{"formula": "TaWSe4", "sg": "P-6m2", "case": "antimony at the selenium position (next to 3 W), under +0.5% of biaxial strain in the (0001) plane, 1 in 16", "xc": "SevenNet-l3i5 (machine-learned potential)", "remark": "doubtful: it includes the strain energy of another functional's geometry", "substitution energy [eV]": 1.54}
{"formula": "SnSiO4", "sg": "Cmmm", "case": "bismuth at the silicon position, 1 in 4", "xc": "LDA", "remark": "doubtful: it includes the strain energy of another functional's geometry", "substitution energy [eV]": 7.02}
{"formula": "Zr3Co2Ni2Si5", "sg": "Pmm2", "case": "ruthenium at the cobalt position (next to 6 Si and 2 Zr), 1 in 4", "xc": "PBE", "substitution energy [eV]": -0.05}
{"formula": "TiAgZn3P4", "sg": "P-43m", "case": "carbon at the phosphorus position, 1 in 16", "xc": "PBE", "substitution energy [eV]": 2.74}